Simulation summary

According to r²SCAN, monoclinic ordered Ga₀.₅Al₀.₅Sb in #12 has a frequency of the lowest Γ-point optical mode (negative values denote imaginary frequencies) of 42.28 cm-1, an average lattice thermal conductivity at 300 K of 19.90 W/m-K and a mean phonon thermal conductivity κ_ph at 300 K, excluding phonon-isotope scattering of 20.34 W/m-K.
At the HSE level, trigonal potassium iridium telluride (KIrTe₂) in #164 shows a frequency of the lowest Γ-point optical mode (negative values denote imaginary frequencies) of 88.72 cm-1.
According to r²SCAN, MgO in Fm-3m (+1.5% uniaxial strain along [111]) has a frequency of the lowest Γ-point optical mode (negative values denote imaginary frequencies) of 395.9 cm-1.
According to GGA-PBEsol, hexagonal Ni-Cu-Sn compound NiCu₂Sn₂ in #187 (with the lattice vectors of PdCu₂Sn₂) has a frequency of the lowest Γ-point optical mode (negative values denote imaginary frequencies) of 67.24 cm-1.